Computed values

crystal & space group & case & theory & remark & result \\
\hline
(0 1 0)-oriented monoclinic GaInS2Se surface & Cm, No. 8 & 7.6 Å film & HSE06 & - & theoretical band gap Eg 3.0 eV \\
orthorhombic NbW3Mo2 intermetallic & Imma, No. 74 & (0 0 1) surface, 9.0 Å film & r2SCAN+SOC & - & E_vac − EF 4.7 eV \\
trigonal GaInSeTe & P3m1, No. 156 & 2D sheet, 2 layers & PET-MAD-S 1.6+D3(BJ) (machine-learned potential) & - & energy of cleavage 0.3 J m-2 \\
monoclinic Al5As7Ga3Sb & Cm, No. 8 & neutral aluminum antisite on the arsenic site (site 6 of 7), 32-atom cell & PBEsol & doubtful: the moment doesn't fit the electron count, so bands are partly filled on this k-mesh & total magnetic moment per cell 0.766 Bohr magnetons; largest local magnetic moment (spin contribution) 0.116 Bohr magnetons \\
NbCo4Ni & F-43m & W substituting for Nb, 1 in 4 & PBEsol & - & ΔE_sub 0.8 eV \\
Ca2SCl2 & R-3m & sheet, 3 layers & r2SCAN+D3(BJ) & - & E_vac − E_CBM 3.2 eV \\
cubic Al3Ti & - & - & MS2 & - & DOS near EF (about ±0.4 eV) 0.538 states/eV per atom \\
(1 0 0)-oriented orthorhombic potassium sodium phosphide KNa2P surface & Pmmn, No. 59 & 9.8 Å film & r²SCAN & - & surface formation energy 0.5 J m-2 \\